According to r²SCAN+rVV10//rev-vdW-DF2, the CH₃CH₂I/Rh(111) adsorption system (remark: the same calculation in rev-vdW-DF2 missed its lab check on binding energies; the slab's lower magnetic state isn't used) has an adsorption Gibbs free energy ΔG_ads(T, p) at T = 200 °C and p = 10 Pa, harmonic approximation of -0.35 eV, an adsorption Gibbs free energy ΔG_ads(T, p) at T = 300 °C and p = 10 Pa, harmonic approximation of -0.11 eV and an adsorption Gibbs free energy ΔG_ads(T, p) at T = 400 °C and p = 10 Pa, harmonic approximation of 0.13 eV.
At the ωB97M-V/SMD//B3LYP-D4 with 12 explicit outer waters level, [Ru(H₂O)₆]³⁺(aq) + C₃H₅NO₂S²⁻(aq) ⇌ [Ru(C₃H₅NO₂S)(H₂O)₃]⁺(aq) + 3 H₂O (ligand, in any protonation state: L-cysteinate) (remark: this method missed its lab check; the method's mean absolute error on like measurements is 1.8 log units) shows a log10 K_assoc at T = 25 °C of 29.3 and a standard reaction free energy ΔG° at 25 °C of -167.2 kJ mol⁻¹.